crystal  symmetry  system  theory  remark  result
Hf3InTi  #63  -  PBEsol+DMFT  -  maximum long-time d-shell magnetic moment in the paramagnetic phase 0.139 μ_B; largest instantaneous d-shell moment m_inst 1.633 μ_B
VS  Pnma  (010) surface, 6.3 Å film  PBEsol+DMFT  -  maximum long-time d-shell magnetic moment in the paramagnetic phase 0.636 μ_B; largest instantaneous d-shell moment m_inst 1.986 μ_B; m*/m_band 1.653
CoCu2Pt  #139  -  PBEsol+DMFT  -  maximum long-time d-shell magnetic moment in the paramagnetic phase 1.659 μ_B; largest instantaneous d-shell moment m_inst 1.876 μ_B
FeIr3  #221  Mo replacing Fe (Mo_Fe), 1 in 8  PBEsol+DMFT  -  maximum long-time d-shell magnetic moment in the paramagnetic phase 1.656 μ_B; largest instantaneous d-shell moment m_inst 2.355 μ_B
scheelite-type barium molybdate  -  Co replacing Mo (Co_Mo), 1 in 4  PBEsol+DMFT  -  maximum long-time d-shell magnetic moment in the paramagnetic phase 0.727 μ_B; largest instantaneous d-shell moment m_inst 1.637 μ_B
D022 VAl3  I4/mmm  Cr substituting for V, 1 in 9  PBEsol+DMFT  -  maximum long-time d-shell magnetic moment in the paramagnetic phase 1.223 μ_B; largest instantaneous d-shell moment m_inst 2.245 μ_B
FeCo2NiB4  Pm  Cr substituting for Fe, 1 in 4  PBEsol+DMFT  -  maximum long-time d-shell magnetic moment in the paramagnetic phase 0.343 μ_B; largest instantaneous d-shell moment m_inst 1.863 μ_B
Ba2La2CoTe2O12  R-3  neutral O vacancy (next to 1 Co and 1 Te), 38-atom cell  PBEsol+DMFT  -  maximum long-time d-shell magnetic moment in the paramagnetic phase 2.844 μ_B; largest instantaneous d-shell moment m_inst 2.876 μ_B
Ag2CrO2  P-3m1  (10-10) surface, 5.0 Å film  PBEsol+DMFT  -  maximum long-time d-shell magnetic moment in the paramagnetic phase 2.856 μ_B; largest instantaneous d-shell moment m_inst 3.020 μ_B
O6Ta2V  #12  S replacing O (S_O) (next to 1 Ta), 1 in 24  PBEsol+DMFT  -  maximum long-time d-shell magnetic moment in the paramagnetic phase 2.962 μ_B; largest instantaneous d-shell moment m_inst 3.028 μ_B
AlNi4PPd  #123  -  PBEsol+DMFT  -  maximum long-time d-shell magnetic moment in the paramagnetic phase 0.026 μ_B; largest instantaneous d-shell moment m_inst 0.983 μ_B
Ir7Ni  #225  Pt replacing Ni (Pt_Ni), 1 in 4  PBEsol+DMFT  -  maximum long-time d-shell magnetic moment in the paramagnetic phase 0.269 μ_B; largest instantaneous d-shell moment m_inst 1.078 μ_B
GaMnSn  -  (001) surface slab, about 12 Å thick, with Ge for the outermost Sn  PBEsol+DMFT  -  maximum long-time d-shell magnetic moment in the paramagnetic phase 2.617 μ_B; largest instantaneous d-shell moment m_inst 3.020 μ_B
AlN2RuTi4  #187  -  PBEsol+DMFT  -  maximum long-time d-shell magnetic moment in the paramagnetic phase 0.099 μ_B; largest instantaneous d-shell moment m_inst 1.555 μ_B
CoFe11  #187  Al replacing Fe (Al_Fe) (site 6 of 6), 9.09% Al  PBEsol+DMFT  -  maximum long-time d-shell magnetic moment in the paramagnetic phase 1.731 μ_B; largest instantaneous d-shell moment m_inst 2.403 μ_B
CuMnZrS4  Imma  As substituting for S (next to 1 Cu, 1 Mn and 2 Zr), 1 in 16  PBEsol+DMFT  -  maximum long-time d-shell magnetic moment in the paramagnetic phase 4.017 μ_B; largest instantaneous d-shell moment m_inst 4.128 μ_B
Rh3CuAl4  Pmmm  Li substituting for Cu, 1 in 4  PBEsol+DMFT  -  maximum long-time d-shell magnetic moment in the paramagnetic phase 0.056 μ_B; largest instantaneous d-shell moment m_inst 1.113 μ_B
Heusler Co2GaMn  -  -  PBEsol+DMFT  -  maximum long-time d-shell magnetic moment in the paramagnetic phase 3.243 μ_B; largest instantaneous d-shell moment m_inst 3.464 μ_B
NiSbSn(0001) surface  #166  14.1 Å film  PBEsol+DMFT  -  maximum long-time d-shell magnetic moment in the paramagnetic phase 0.078 μ_B; largest instantaneous d-shell moment m_inst 0.975 μ_B; m*/m_band 1.172
HTe2V  #160  neutral vanadium-site vacancy (v_V), 28-atom cell  PBEsol+DMFT  -  maximum long-time d-shell magnetic moment in the paramagnetic phase 0.234 μ_B; largest instantaneous d-shell moment m_inst 1.863 μ_B
Cr4BiSe8  R-3m  Fe substituting for Cr (site 1 of 2), 1 in 8  PBEsol+DMFT  -  maximum long-time d-shell magnetic moment in the paramagnetic phase 3.176 μ_B; largest instantaneous d-shell moment m_inst 3.416 μ_B
BaMoFeP2  I-4m2  (100) surface, 5.8 Å film  PBEsol+DMFT  -  maximum long-time d-shell magnetic moment in the paramagnetic phase 2.118 μ_B; largest instantaneous d-shell moment m_inst 2.443 μ_B
Co5Si  #123  -  PBEsol+DMFT  -  maximum long-time d-shell magnetic moment in the paramagnetic phase 0.997 μ_B; largest instantaneous d-shell moment m_inst 1.675 μ_B; m*/m_band 2.453
ordered AgFeRh4Al1.5Ga0.5  #139  -  PBEsol+DMFT  -  maximum long-time d-shell magnetic moment in the paramagnetic phase 2.968 μ_B; largest instantaneous d-shell moment m_inst 3.108 μ_B
MnNi6Sc4Ti  #164  -  PBEsol+DMFT  -  maximum long-time d-shell magnetic moment in the paramagnetic phase 2.802 μ_B; largest instantaneous d-shell moment m_inst 3.131 μ_B
B2Fe2Hf  #139  neutral O interstitial defect (O_i), 40-atom cell  PBEsol+DMFT  -  maximum long-time d-shell magnetic moment in the paramagnetic phase 1.057 μ_B; largest instantaneous d-shell moment m_inst 1.987 μ_B
FeIr2Rh  #25  -  PBEsol+DMFT  not the ground state  maximum long-time d-shell magnetic moment in the paramagnetic phase 1.640 μ_B; largest instantaneous d-shell moment m_inst 2.350 μ_B; m*/m_band 2.306
Fe6GaN2Ni  #225  -  PBEsol+DMFT  -  maximum long-time d-shell magnetic moment in the paramagnetic phase 1.451 μ_B; largest instantaneous d-shell moment m_inst 2.207 μ_B
Sc2Co3Au4  Fmmm  -  PBEsol+DMFT  -  maximum long-time d-shell magnetic moment in the paramagnetic phase 0.892 μ_B; largest instantaneous d-shell moment m_inst 1.599 μ_B; m*/m_band 2.537
B4La2Mn4Rh  #69  -  PBEsol+DMFT  -  maximum long-time d-shell magnetic moment in the paramagnetic phase 2.171 μ_B; largest instantaneous d-shell moment m_inst 2.720 μ_B
cobalt(II) oxide(10-10) surface  #186  7.0 Å film  PBEsol+DMFT  not the ground state  maximum long-time d-shell magnetic moment in the paramagnetic phase 2.765 μ_B; largest instantaneous d-shell moment m_inst 2.819 μ_B
FeNiZn2(110) surface  #123  5.5 Å film  PBEsol+DMFT  -  maximum long-time d-shell magnetic moment in the paramagnetic phase 2.264 μ_B; largest instantaneous d-shell moment m_inst 2.507 μ_B